According to SCAN+rVV10, Rb2ZrClBr5 in I4mm has a strong-absorption onset (α = 10 μm⁻¹) of 3.396 eV, an optical reflectivity at a wavelength of 589 nm of 12.01 %, a refractive index at a wavelength of 589 nm of 2.061, an optical constant k at λ = 589 nm of 0.000, a refractive index at a wavelength of 193 nm of 2.013 and an optical constant k at λ = 193 nm of 0.737.
According to DFT-HSE06, MoO₄Zn₂ in C2/c has a theoretical minimum vertical band gap of 1.130 eV.
At the DFT-HSE06 level, CuNi in Pmma shows a theoretical E_gap of 0.00 eV.
According to DFT-r2SCAN, Ru₃Ti in I4/mmm has an electronic DOS in a window of about ±0.2 eV centered on the Fermi energy of 1.156 states/eV per atom, an avg. Fermi velocity v_F of 3.518 10⁵ m/s, an arithmetic mean of the Voigt and Reuss shear moduli of 97.12 GPa, a VRH-averaged elastic modulus E of 259.7 GPa, an elastic tensor component C11 of 333.0 GPa and an elastic tensor component C12 of 255.0 GPa.
According to PET-OMAD-S (machine-learned potential), CdCs₄Ge₂Zn in C2/m (+1.5% biaxial strain in the (001) plane) has an average volume per atom of 38.8 Å³/atom.
At the CHGNet 0.3.0 (machine-learned potential) level, C₂KO₂Rb in Cmcm (+3% uniaxial strain along [010]) shows a strain energy per atom of 2.697 meV atom⁻¹ and an applied uniaxial stress (σ > 0 for tension) of 1.439 GPa.
According to MS2, PbSe₅Sn₄ in I4/m (remark: doubtful: it includes the strain energy of another functional's geometry) has an E_f of -0.42 eV per atom.
At the DFT-PBEsol level, F₆NiSr₂ in Cmce shows an average volume per atom of 14.7 Å³/atom.
According to DFT-PBEsol, CoPd₂Si₄Zr in Pm has an average volume per atom of 14.5 Å³/atom.
According to revPBE0, ST12 Ge has a theoretical minimum vertical band gap of 1.622 eV and a median of the optical transition energies of 3.558 eV.
At the evGW@r²SCAN level, 4H-CSi (+1.5% shear strain between [1-100] and [11-20]) shows a theoretical minimum vertical band gap of 4.659 eV. When unstrained CSi (cubic, F-43m) is measured, the smallest direct gap is 6.0 eV (300 K).
At the DFT-PBEsol level, Ag₂HfSe₃ in C2/m (at 1 GPa) shows a theoretical E_gap of 0.61 eV.